Calculated properties

| Compound | Symmetry | Case | Method | Density of states within about 0.2 eV of the Fermi level [states/eV per atom] |
|---|---|---|---|---|
| RbK2PtO4 | I-4m2 | (100) surface, 15.8 Å film | BEEF-vdW | 1.544 |
| Sc2Sb (101) surface | P4/nmm | 11.0 Å thick | HSE06 hybrid DFT | 0.754 |